DFT results

1. amorphous Al2O3 surface with OH at an areal density of 7.2 nm⁻², surface Al atom (bonded to 4 O, and to N of the adsorbate; 1.7 Å below the adsorbate-free surface's top heavy atom) beside intact adsorbed SiMe3(NMe2), θ = 0.90 nm⁻²: PBEsol ΔSCF on r2SCAN+rVV10 geometries (remark: its lab check passed, but had no case like this; one small patch, and a learned potential made the glass; the surface is metastable, as it has a lower form) binding energy offset of the aluminum 2p3/2 photoemission peak from the substrate's own peak 0.66 eV
2. bare (110) face of RuAl, surface Al atom (bonded to 6 Ru and 4 Al, and to W of the adsorbate; 0.1 Å below the adsorbate-free surface's top heavy atom; one of 2 alike) beside reacted WCl6 (split into Cl4W (on Al and Ru) and 2 × Cl (on Al and Ru)), θ = 1.00 nm⁻²: r2SCAN ΔSCF on r2SCAN+rVV10 geometries (remark: its lab check passed, but had no case like this; other products may be lower) binding energy offset of the aluminum 2p3/2 photoemission peak from the substrate's own peak 0.37 eV, Al 2p3/2 CLS in the initial-state approximation, relative to the substrate peak 0.54 eV, Al 2p3/2 core-level shift from the substrate line (final-state part only) -0.17 eV
3. amorphous SiO2 with 4.1 OH per nm², Al atom (bonded to O and 2 C, and to O of the surface) of intact adsorbed AlMe2(OiPr), coverage 0.69 per nm²: PBEsol ΔSCF on r2SCAN+rVV10 geometries (remark: not checked against measurements; one small patch, and a learned potential made the glass; the surface is metastable, as it has a lower form; at best metastable, as a reacted form is lower) ΔEb(Al 2p3/2) relative to the Al site with bonds to O and 2 C in an isolated Me2Al(OiPr) molecule -0.33 eV
4. bare AlN(10-10), surface Al atom (bonded to 3 N, and to N of the adsorbate; level with the adsorbate-free surface's top heavy atom; one of 3 alike) beside the adsorbed product of the step Hf(NMe2)4 → Hf(NMe2)3* + NMe2*, coverage 1.08 per nm²: HSE06 ΔSCF on r2SCAN+rVV10 geometries (remark: its lab check passed, but had no case like this; the product may have lower forms) binding energy offset of the aluminum 2p3/2 photoemission peak from the substrate's own peak 0.45 eV
5. bare NiAl(110), surface Al atom (bonded to 6 Ni and 4 Al, and to C of the adsorbate; level with the adsorbate-free surface's top heavy atom) beside reacted CF (split into C (on Al and Ni) and F (on Al)), coverage 1.08 per nm²: PBEsol ΔSCF on r2SCAN+rVV10 geometries (remark: its lab check passed, but had no case like this; other products may be lower) binding energy offset of the aluminum 2p3/2 photoemission peak from the substrate's own peak 0.18 eV